{"formula": "V4Fe5Ga intermetallic", "sg": "#123", "case": "(110) facet, 8.0 Å film", "xc": "PET-OMat-S (machine-learned potential)", "surface energy [J/m²]": 2.19}
{"formula": "barium arsenide Ba3As", "sg": "#166", "case": "(11-20) facet, 4.6 Å film", "xc": "PBEsol", "surface energy [J/m²]": 0.43}
{"formula": "YScAsTe", "sg": "#160", "case": "(11-20) facet, 4.0 Å film", "xc": "optPBE-vdW", "remark": "doubtful: it includes the strain energy of another functional's geometry", "surface energy [J/m²]": 0.98}
{"formula": "CaAuAl intermetallic", "sg": "#129", "case": "(100) facet, 19.3 Å film", "xc": "HSEsol", "remark": "doubtful: it includes the strain energy of another functional's geometry", "surface energy [J/m²]": 1.03}
{"formula": "aluminum tungsten oxide Al2WO6", "sg": "#162", "case": "(11-20) facet, 9.5 Å film", "xc": "PBEsol", "surface energy [J/m²]": 1.44}
{"formula": "MnGe4Se5", "sg": "#79", "case": "(110) facet, 12.3 Å film", "xc": "LDA", "remark": "doubtful: it includes the strain energy of another functional's geometry", "surface energy [J/m²]": 0.44}
{"formula": "zirconium cobalt silicide ZrCo6Si6", "sg": "#191", "case": "(10-11) facet, 3.7 Å film", "xc": "r2SCAN", "remark": "doubtful: it includes the strain energy of another functional's geometry", "surface energy [J/m²]": 2.26}
{"formula": "MgCdTe2", "sg": "R3m", "case": "(11-20) surface, 11.4 Å film", "xc": "PBEsol", "surface energy [J/m²]": 0.32}
{"formula": "IrAsTe", "sg": "#31", "case": "(100) facet, 5.9 Å film", "xc": "sX-LDA", "remark": "doubtful: it includes the strain energy of another functional's geometry", "surface energy [J/m²]": 1.48}
{"formula": "strontium lanthanum selenide SrLa4Se5", "sg": "#139", "case": "(110) facet, 12.1 Å film", "xc": "vdW-DF3-opt1", "remark": "doubtful: it includes the strain energy of another functional's geometry", "surface energy [J/m²]": 0.69}
{"formula": "La3Au2Ag3 intermetallic", "sg": "#189", "case": "(10-10) facet, 12.9 Å film", "xc": "optPBE-vdW", "remark": "doubtful: it includes the strain energy of another functional's geometry", "surface energy [J/m²]": 1.15}
{"formula": "GeSiC", "sg": "#109", "case": "(110) facet, 7.1 Å film", "xc": "HSE06", "remark": "doubtful: it includes the strain energy of another functional's geometry", "surface energy [J/m²]": 1.26}
{"formula": "Ag2ClBr", "sg": "#122", "case": "(110) facet, 8.5 Å film", "xc": "PBEsol", "surface energy [J/m²]": 0.06}
{"formula": "Rb2TeO2F4", "sg": "#87", "case": "(101) facet, 15.3 Å film", "xc": "r2SCAN+D4", "surface energy [J/m²]": 0.16}
{"formula": "potassium tin bromide K2SnBr4", "sg": "#12", "case": "(100) facet, 12.4 Å film", "xc": "HSE06", "surface energy [J/m²]": 0.08}
{"formula": "U2SbN2", "sg": "P-3m1", "case": "(11-20) surface, 3.8 Å film", "xc": "MACE-MPA-0 (machine-learned potential)", "surface energy [J/m²]": 0.98}
{"formula": "sodium indium bromide Na4InBr5", "sg": "#87", "case": "(001) facet, 12.2 Å film", "xc": "HSE06", "surface energy [J/m²]": 0.07}
{"formula": "TiS", "sg": "P63/mmc", "case": "(11-20) surface, 14.4 Å film", "xc": "MACE-MPA-0 (machine-learned potential)", "surface energy [J/m²]": 1.12}
{"formula": "Ta7V6", "sg": "R-3m", "case": "(10-11) surface, 8.6 Å film", "xc": "r2SCAN+rVV10", "surface energy [J/m²]": 3.12}
{"formula": "SrTl3", "sg": "Pm-3m", "case": "(111) surface, 8.4 Å film", "xc": "PET-MAD-S 1.6 (machine-learned potential)", "surface energy [J/m²]": 0.46}
{"formula": "Cs2CuBrCl6", "sg": "#139", "case": "(100) facet, 3.7 Å film", "xc": "SG4", "remark": "doubtful: it includes the strain energy of another functional's geometry", "surface energy [J/m²]": 0.09}
{"formula": "Ga5N2P2As", "sg": "Imm2", "case": "(100) surface, 7.3 Å film", "xc": "PBEsol", "surface energy [J/m²]": 0.84}
{"formula": "Ba7Sb4O", "sg": "#12", "case": "(010) facet, 8.5 Å film", "xc": "SevenNet-l3i5 (machine-learned potential)", "surface energy [J/m²]": 0.25}
{"formula": "iridium", "sg": "#166", "case": "(10-11) facet, 11.7 Å film", "xc": "vdW-DF-C09", "remark": "doubtful: it includes the strain energy of another functional's geometry", "surface energy [J/m²]": 3.40}